Calculated properties

Crystal & Space group & System & Functional & Remark & Result & observed \\
\hline
Mn2Au3 & I4/mmm, #139 & under biaxial strain of +3% in the (001) plane, other dimensions fixed & PBEsol & - & mean distance to the nearest neighbour 2.770 Å; shortest distance from Mn to its first shell of neighbours 2.753 Å; longest distance from Mn to its first shell of neighbours 3.412 Å & - \\
Ag3AuC4N4S4 & P1, #1 & - & HSE06 & - & calculated smallest direct gap 3.495 eV & - \\
HgGaCl4 & P-1, #2 & external pressure of 2 GPa & HSE06+D3 & - & longest distance from Ga to its first shell of neighbours 2.241 Å; change in volume -14.37 % & - \\
CuBi3O6 & P2/m, #10 & - & PBEsol & - & hole mass (harmonic mean over directions) 1.714 m_e & - \\
CuAu-type copper indium disulfide & - & +1% [110] uniaxial strain & WC & - & calculated band gap 0.0 eV & CuInS2 (phase not stated): band gap = 1.55 eV (single crystal, 4.2 K, A exciton energy plus exciton binding energy, In-rich p-type, photoluminescence) \\
Pb3Zn4Te7 & Cm, #8 & - & LDA & - & hole mass (harmonic mean over directions) 0.625 m_e & - \\
Mo3ReS6Te2 & Imm2, #44 & - & LDA & doubtful: it includes the strain energy of another functional's geometry & energy of formation -0.8 eV/atom & - \\
Co2Cu4AgMg & Pmm2, #25 & - & r2SCAN & doubtful: it includes the strain energy of another functional's geometry & energy of formation 0.2 eV/atom & - \\
Sc5In4Sn & P4/mmm, #123 & - & PET-OMAD-S (machine-learned potential) & without LO-TO splitting & top optical phonon 209 cm-1 & - \\
CoNi4 & R-3m, #166 & +2.4% [0001] uniaxial strain & EAM (force field) & - & energy relative to the unstrained cell 6.212 meV/atom; uniaxial stress, positive in tension 7.492 GPa & - \\
Ru2CoPt4Cu & P4/mmm, #123 & - & HSE06 & - & net moment 1.1 μB/atom & - \\
InAl2N2As & P3m1 & - & PBEsol & - & volume 16 Å³/atom & - \\
FePtNi4 & Cmmm, #65 & under biaxial strain of +4.5% in the (100) plane, other dimensions fixed & PBEsol & - & density of states within about 0.2 eV of the Fermi level 1.093 states/eV per atom; spin polarisation near the Fermi level -67.74 %; largest spin moment on one atom 3.005 μB; energy relative to the unstrained cell 61.75 meV/atom; mean in-plane stress, positive in tension 17.35 GPa & - \\
C4Cl4S3 & P-1, #2 & - & r2SCAN+D3(BJ) & doubtful & hole mass (harmonic mean over directions) 3.841 m_e & - \\
LuAlH6 & R-3m, #166 & external pressure of 4 GPa & PBEsol & - & volume 7 Å³/atom & - \\
Nb2V2B3 & C2/m & - & PBEsol & - & calculated band gap 0.0 eV & - \\